| formula | case | functional | remark | result |
|---|---|---|---|---|
| amorphous multicomponent oxide with In, Ga and Zn cations in a mole ratio of 3:1:1 | O atom (bonded to 4 In; 3.31 Å from the defect) at an O vacancy holding one H (charge +1; as H on metal; the missing O was bonded to 4 In; nearest metals In at 2.1 Å, In at 2.2 Å, In at 2.6 Å, In at 2.6 Å and In at 3.7 Å) | r2SCAN | not checked against measurements; a learned potential made the glass; without the cell's charged background, about 0.2 eV higher per unit of positive charge; with the core hole its sign may differ | initial-state O 1s binding-energy shift (relative to its element's mean in the defect-free film) -0.23 eV; initial-state O 1s binding-energy shift (relative to the same atom without the defect) -0.12 eV |
| amorphous gallium zinc oxide with an atomic Ga:Zn ratio of 2:1 | O atom (bonded to 3 Ga; 3.63 Å from the defect) at an O vacancy (charge +2; the missing O was bonded to 2 Ga and 1 Zn; nearest metals Zn at 2.2 Å, Ga at 2.9 Å, Ga at 3.4 Å, Ga at 3.4 Å and Zn at 3.4 Å) | r2SCAN | not checked against measurements; a learned potential made the glass; includes a lasting rearrangement of the glass; without the cell's charged background, about 0.2 eV higher per unit of positive charge; with the core hole its sign may differ | initial-state O 1s binding-energy shift (relative to its element's mean in the defect-free film) 0.25 eV; initial-state O 1s binding-energy shift (relative to the same atom without the defect) -0.55 eV |
| amorphous multicomponent oxide with In, Ga and Zn cations in a mole ratio of 5:1:6 | O atom (bonded to 1 Ga and 3 Zn; 3.11 Å from the defect) at interstitial H (charge +1; as a hydroxyl; nearest metals Ga at 2.4 Å, In at 2.6 Å, Zn at 2.9 Å, In at 3.1 Å and In at 3.2 Å) | r2SCAN | not checked against measurements; a learned potential made the glass; without the cell's charged background, about 0.2 eV higher per unit of positive charge; with the core hole its sign may differ | initial-state O 1s binding-energy shift (relative to its element's mean in the defect-free film) 0.41 eV; initial-state O 1s binding-energy shift (relative to the same atom without the defect) -0.34 eV |
| amorphous In-Ga-Zn oxide (In:Ga:Zn = 1:2:1) | O atom (bonded to 2 Ga and 1 Zn; 2.92 Å from the defect) at an O vacancy (charge 0; the missing O was bonded to 1 In and 3 Ga; nearest metals Ga at 1.4 Å, In at 2.0 Å, Ga at 2.3 Å, Ga at 2.6 Å and Ga at 3.5 Å) | r2SCAN | not checked against measurements; a learned potential made the glass; with the core hole its sign may differ | initial-state O 1s binding-energy shift (relative to its element's mean in the defect-free film) 0.20 eV; initial-state O 1s binding-energy shift (relative to the same atom without the defect) -0.25 eV |
| amorphous multicomponent oxide with In, Ga and Zn cations in a mole ratio of 2:3:1 | O atom (bonded to 1 In and 2 Ga; 2.84 Å from the defect) at an O vacancy holding one H (charge -1; as H on metal; the missing O was bonded to 1 In, 2 Ga and 1 Zn; nearest metals Ga at 1.6 Å, Ga at 1.8 Å, Zn at 2.5 Å, In at 2.8 Å and Ga at 3.3 Å) | r2SCAN | not checked against measurements; a learned potential made the glass; metals trap two of the electrons, and in HSE06 such forms are almost never as stable as charge +1; without the cell's charged background, about 0.2 eV higher per unit of positive charge; with the core hole its sign may differ | initial-state O 1s binding-energy shift (relative to its element's mean in the defect-free film) -0.54 eV; initial-state O 1s binding-energy shift (relative to the same atom without the defect) 0.03 eV |
| amorphous In-Ga-Zn oxide (In:Ga:Zn = 3:2:1) | O atom (bonded to 1 In, 1 Ga and 1 Zn; 3.24 Å from the defect) at an O vacancy (charge 0; the missing O was bonded to 1 In, 1 Ga and 2 Zn; nearest metals In at 1.7 Å, Zn at 1.9 Å, Zn at 2.2 Å, Ga at 2.6 Å and In at 3.6 Å) | r2SCAN | not checked against measurements; a learned potential made the glass; includes a lasting rearrangement of the glass; with the core hole its sign may differ | initial-state O 1s binding-energy shift (relative to its element's mean in the defect-free film) -0.18 eV; initial-state O 1s binding-energy shift (relative to the same atom without the defect) 0.02 eV |
| amorphous InGaZnO4 of low density (5.24 g/cm³) | O atom (bonded to 2 Ga and 1 Zn; 2.77 Å from the defect) at an O vacancy (charge +2; the missing O was bonded to 1 In, 1 Ga and 1 Zn; nearest metals Zn at 1.8 Å, In at 2.3 Å, Ga at 2.5 Å, Ga at 3.5 Å and In at 4.0 Å) | r2SCAN | not checked against measurements; a learned potential made the glass; includes a lasting rearrangement of the glass; without the cell's charged background, about 0.2 eV higher per unit of positive charge; with the core hole its sign may differ | initial-state O 1s binding-energy shift (relative to its element's mean in the defect-free film) 0.13 eV; initial-state O 1s binding-energy shift (relative to the same atom without the defect) -0.05 eV |
| amorphous indium zinc oxide with an atomic In:Zn ratio of 1:5 | O atom (bonded to 4 Zn; 3.13 Å from the defect) at an O vacancy (charge 0; the missing O was bonded to 2 In and 2 Zn; nearest metals In at 1.2 Å, Zn at 2.0 Å, In at 2.5 Å, Zn at 2.7 Å and Zn at 3.6 Å) | r2SCAN | not checked against measurements; a learned potential made the glass; with the core hole its sign may differ | initial-state O 1s binding-energy shift (relative to its element's mean in the defect-free film) 0.14 eV; initial-state O 1s binding-energy shift (relative to the same atom without the defect) 0.11 eV |
| amorphous Ga-Zn oxide (Ga:Zn = 1:1) | O atom (bonded to 1 Ga and 2 Zn; to 1 Ga and 3 Zn without the defect; 2.71 Å from the defect) at an O vacancy (charge +2; the missing O was bonded to 2 Ga and 1 Zn; nearest metals Zn at 2.1 Å, Ga at 2.1 Å, Ga at 2.5 Å, Ga at 3.1 Å and Ga at 3.7 Å) | r2SCAN | not checked against measurements; a learned potential made the glass; includes a lasting rearrangement of the glass; without the cell's charged background, about 0.2 eV higher per unit of positive charge; with the core hole its sign may differ | initial-state O 1s binding-energy shift (relative to its element's mean in the defect-free film) -0.28 eV; initial-state O 1s binding-energy shift (relative to the same atom without the defect) -0.23 eV |
| amorphous indium gallium oxide with an atomic In:Ga ratio of 1:2 | O atom (bonded to 2 In and 1 Ga; 3.19 Å from the defect) at an O vacancy (charge 0; the missing O was bonded to 3 In and 1 Ga; nearest metals In at 1.7 Å, Ga at 2.1 Å, In at 2.3 Å, In at 2.4 Å and Ga at 3.0 Å) | r2SCAN | not checked against measurements; a learned potential made the glass; with the core hole its sign may differ | initial-state O 1s binding-energy shift (relative to its element's mean in the defect-free film) 0.07 eV; initial-state O 1s binding-energy shift (relative to the same atom without the defect) 0.12 eV |
| amorphous indium zinc oxide with an atomic In:Zn ratio of 2:1 | O atom (bonded to 3 In; 2.95 Å from the defect) at an O vacancy with one H 2.8 Å away (charge -1; as H on metal; the missing O was bonded to 3 In; the metals nearest to the vacant site are In at 1.4 Å, Zn at 2.0 Å, Zn at 2.4 Å, In at 2.5 Å and Zn at 3.2 Å) | r2SCAN | not checked against measurements; a learned potential made the glass; the structure isn't a minimum in HSE06; it may ionize in a larger cell; metals trap two of the electrons, and in HSE06 such forms are almost never as stable as charge +1; without the cell's charged background, about 0.2 eV higher per unit of positive charge; with the core hole its sign may differ | initial-state O 1s binding-energy shift (relative to its element's mean in the defect-free film) -0.02 eV; initial-state O 1s binding-energy shift (relative to the same atom without the defect) -0.25 eV |
| amorphous multicomponent oxide with In, Ga and Zn cations in a mole ratio of 1:3:6 | O atom (bonded to 1 Ga and 2 Zn; 2.85 Å from the defect) at interstitial H (charge +1; as a hydroxyl; nearest metals Zn at 2.5 Å, Zn at 2.5 Å, Zn at 2.6 Å, Ga at 3.1 Å and In at 3.6 Å) | r2SCAN | not checked against measurements; a learned potential made the glass; includes a lasting rearrangement of the glass; without the cell's charged background, about 0.2 eV higher per unit of positive charge; with the core hole its sign may differ | initial-state O 1s binding-energy shift (relative to its element's mean in the defect-free film) 0.23 eV; initial-state O 1s binding-energy shift (relative to the same atom without the defect) 0.06 eV |
| amorphous gallium zinc oxide with an atomic Ga:Zn ratio of 1:5 | O atom (bonded to 2 Ga and 1 Zn; 3.01 Å from the defect) at interstitial H (charge -1; as H on metal; nearest metals Zn at 1.6 Å, Ga at 1.7 Å, Ga at 3.1 Å, Zn at 3.2 Å and Zn at 3.4 Å) | r2SCAN | not checked against measurements; a learned potential made the glass; usually not the lowest form at this charge; without the cell's charged background, about 0.2 eV higher per unit of positive charge; with the core hole its sign may differ | initial-state O 1s binding-energy shift (relative to its element's mean in the defect-free film) 0.16 eV; initial-state O 1s binding-energy shift (relative to the same atom without the defect) -0.12 eV |
| amorphous multicomponent oxide with In, Ga and Zn cations in a mole ratio of 2:1:3 | O atom (bonded to 4 In; 2.71 Å from the defect) at an O vacancy holding one H (charge -1; as H on metal; the missing O was bonded to 2 In and 2 Zn; nearest metals In at 2.2 Å, In at 2.3 Å, Zn at 2.4 Å, Ga at 2.9 Å and Zn at 3.0 Å) | r2SCAN | not checked against measurements; a learned potential made the glass; it may ionize in a larger cell; metals trap two of the electrons, and in HSE06 such forms are almost never as stable as charge +1; without the cell's charged background, about 0.2 eV higher per unit of positive charge; with the core hole its sign may differ | initial-state O 1s binding-energy shift (relative to its element's mean in the defect-free film) 0.10 eV; initial-state O 1s binding-energy shift (relative to the same atom without the defect) -0.06 eV |
| amorphous indium zinc oxide with an atomic In:Zn ratio of 1:3 | O atom (bonded to 4 Zn; 3.73 Å from the defect) at interstitial H (charge +1; as a hydroxyl; nearest metals Zn at 2.4 Å, Zn at 2.4 Å, Zn at 2.5 Å, Zn at 2.5 Å and In at 3.0 Å) | r2SCAN | not checked against measurements; a learned potential made the glass; includes a lasting rearrangement of the glass; without the cell's charged background, about 0.2 eV higher per unit of positive charge; with the core hole its sign may differ | initial-state O 1s binding-energy shift (relative to its element's mean in the defect-free film) -0.20 eV; initial-state O 1s binding-energy shift (relative to the same atom without the defect) 0.08 eV |
| amorphous In-Ga-Zn oxide (In:Ga:Zn = 1:1:4) | O atom (bonded to 4 Zn; 2.98 Å from the defect) at an O vacancy with one H 3.8 Å away (charge -1; as H on metal; the missing O was bonded to 1 In, 1 Ga and 2 Zn; the metals nearest to the vacant site are Zn at 1.6 Å, In at 1.6 Å, Zn at 2.1 Å, Zn at 2.4 Å and Ga at 2.9 Å) | r2SCAN | not checked against measurements; a learned potential made the glass; it may ionize in a larger cell; metals trap two of the electrons, and in HSE06 such forms are almost never as stable as charge +1; without the cell's charged background, about 0.2 eV higher per unit of positive charge; with the core hole its sign may differ | initial-state O 1s binding-energy shift (relative to its element's mean in the defect-free film) -0.38 eV; initial-state O 1s binding-energy shift (relative to the same atom without the defect) 0.09 eV |
| amorphous multicomponent oxide with In, Ga and Zn cations in a mole ratio of 1:3:2 | O atom (bonded to 1 Ga and 2 Zn; 3.18 Å from the defect) at an O vacancy with one H 3.8 Å away (charge -1; as H on metal; the missing O was bonded to 3 Ga; the metals nearest to the vacant site are Ga at 1.4 Å, In at 2.1 Å, Zn at 2.4 Å, Ga at 3.3 Å and Ga at 3.4 Å) | r2SCAN | not checked against measurements; a learned potential made the glass; metals trap two of the electrons, and in HSE06 such forms are almost never as stable as charge +1; without the cell's charged background, about 0.2 eV higher per unit of positive charge; with the core hole its sign may differ | initial-state O 1s binding-energy shift (relative to its element's mean in the defect-free film) -0.09 eV; initial-state O 1s binding-energy shift (relative to the same atom without the defect) 0.14 eV |
| amorphous indium gallium oxide with an atomic In:Ga ratio of 2:1 | O atom (bonded to 3 In and 1 Ga; 2.82 Å from the defect) at interstitial H (charge -1; as H on metal; nearest metals In at 1.9 Å, In at 1.9 Å, Ga at 2.6 Å, In at 3.2 Å and Ga at 3.3 Å) | r2SCAN | not checked against measurements; a learned potential made the glass; usually not the lowest form at this charge; includes a lasting rearrangement of the glass; without the cell's charged background, about 0.2 eV higher per unit of positive charge; with the core hole its sign may differ | initial-state O 1s binding-energy shift (relative to its element's mean in the defect-free film) 0.21 eV; initial-state O 1s binding-energy shift (relative to the same atom without the defect) 0.05 eV |
| amorphous multicomponent oxide with In, Ga and Zn cations in a mole ratio of 1:1:2 | O atom (bonded to 2 In and 1 Ga; 3.06 Å from the defect) at interstitial H (charge -1; as H on metal; nearest metals Zn at 1.7 Å, In at 2.0 Å, In at 2.8 Å, Zn at 3.1 Å and Ga at 3.4 Å) | r2SCAN | not checked against measurements; a learned potential made the glass; usually not the lowest form at this charge; without the cell's charged background, about 0.2 eV higher per unit of positive charge; with the core hole its sign may differ | initial-state O 1s binding-energy shift (relative to its element's mean in the defect-free film) -0.18 eV; initial-state O 1s binding-energy shift (relative to the same atom without the defect) -0.24 eV |
| amorphous Ga2O3 | O atom (bonded to 3 Ga; to 4 Ga without the defect; 1.97 Å from the defect) at an O vacancy (charge 0; the missing O was bonded to 3 Ga; nearest metals Ga at 2.1 Å, Ga at 2.1 Å, Ga at 2.3 Å, Ga at 3.0 Å and Ga at 3.2 Å) | r2SCAN | not checked against measurements; a learned potential made the glass; with the core hole its sign may differ | initial-state O 1s binding-energy shift (relative to its element's mean in the defect-free film) 0.35 eV; initial-state O 1s binding-energy shift (relative to the same atom without the defect) 0.57 eV |
| amorphous Ga-Zn oxide (Ga:Zn = 1:2) | O vacancy (charge 0) | r2SCAN | not checked against measurements; a learned potential made the glass; with the core hole its sign may differ; some sites include a lasting rearrangement of the glass | initial-state O 1s binding-energy shift (averaged over the O within 4 Å of the defect, relative to the same atoms without it, mean over 28 sites) -0.05 eV; initial-state O 1s binding-energy shift (averaged over the O within 4 Å of the defect, relative to the same atoms without it, lowest of 28 sites) -0.39 eV; initial-state O 1s binding-energy shift (averaged over the O within 4 Å of the defect, relative to the same atoms without it, highest of 28 sites) 0.09 eV; scatter (1σ) of the initial-state O 1s binding-energy shift (among 28 sites, each averaged over the O within 4 Å of the defect, relative to the same atoms without it) 0.11 eV |
| amorphous indium zinc oxide with an atomic In:Zn ratio of 1:2 | O atom (bonded to 3 In and 1 Zn; 3.76 Å from the defect) at interstitial H (charge +1; as a hydroxyl; nearest metals Zn at 2.3 Å, Zn at 2.4 Å, In at 2.5 Å, Zn at 2.5 Å and Zn at 2.6 Å) | r2SCAN | not checked against measurements; a learned potential made the glass; without the cell's charged background, about 0.2 eV higher per unit of positive charge; with the core hole its sign may differ | initial-state O 1s binding-energy shift (relative to its element's mean in the defect-free film) 0.00 eV; initial-state O 1s binding-energy shift (relative to the same atom without the defect) 0.01 eV |
| amorphous multicomponent oxide with In, Ga and Zn cations in a mole ratio of 3:1:2 | O atom (bonded to 3 In and 1 Zn; 3.77 Å from the defect) at interstitial H (charge +1; as a hydroxyl; nearest metals Zn at 2.4 Å, Zn at 2.5 Å, Zn at 2.7 Å, Zn at 2.8 Å and Ga at 3.1 Å) | r2SCAN | not checked against measurements; a learned potential made the glass; without the cell's charged background, about 0.2 eV higher per unit of positive charge; with the core hole its sign may differ | initial-state O 1s binding-energy shift (relative to its element's mean in the defect-free film) -0.19 eV; initial-state O 1s binding-energy shift (relative to the same atom without the defect) -0.33 eV |
| amorphous Ga-Zn oxide (Ga:Zn = 5:1) | O atom (bonded to 2 Ga and 1 Zn; 3.47 Å from the defect) at an O vacancy with one H 2.2 Å away (charge -1; as H on metal; the missing O was bonded to 2 Ga and 1 Zn; the metals nearest to the vacant site are Ga at 1.4 Å, Ga at 1.6 Å, Zn at 2.4 Å, Ga at 2.7 Å and Zn at 3.1 Å) | r2SCAN | not checked against measurements; a learned potential made the glass; metals trap two of the electrons; without the cell's charged background, about 0.2 eV higher per unit of positive charge; with the core hole its sign may differ | initial-state O 1s binding-energy shift (relative to its element's mean in the defect-free film) -0.68 eV; initial-state O 1s binding-energy shift (relative to the same atom without the defect) -0.18 eV |